Calculated properties

compound & symmetry & functional & result \\
\hline
C10H8N2O8 & P21/c & r²SCAN+rVV10 & nitrogen electric field gradient (Vzz) -9.77 ×10²¹ V/m²; η of the EFG at N 0.86; size of the N NMR quadrupolar coupling CQ 4.83 MHz; highest NQR transition frequency for N 4.66 MHz \\
barium tin antimonide (BaSn2Sb2) & R-3m, no. 166 & HSE06 hybrid DFT & theoretical band gap 0.09 eV \\